bare Cu(110) surface, surface Cu atom (bonded to H and 7 Cu; level with the adsorbate-free surface's top heavy atom; one of 2 alike) beside the adsorbed product of the step H2O → OH* + H* (H2O dissociates at a bond to H), coverage 0.93 per nm²; PBEsol ΔSCF on r²SCAN+rVV10 geometries (remark: the product may have lower forms); Cu 2p3/2 binding energy (referenced to the Fermi level, calibrated to one measured line) 932.60 eV; Cu 2p3/2 chemical shift referenced to the substrate's own Cu 2p3/2 line -0.21 eV
clean (111) surface of Cu2O, surface Cu atom (bonded to H and O; 1.1 Å below the adsorbate-free surface's top heavy atom; one of 3 alike) beside reacted trisilylamine (split into H8NSi3 (on Cu and O) and H (on Cu)), coverage 0.81 per nm²; r²SCAN ΔSCF on r²SCAN+rVV10 geometries (remark: its lab check passed, but had no case like this; another termination may be more stable; the surface is metastable, as it has a lower form; its calibration, in a metal, may not carry over; other products may be lower; less sure for a transition metal in a compound); BE(Cu 2p3/2) relative to E_vac of the surface prior to adsorption (single-line experimental calibration) 938.02 eV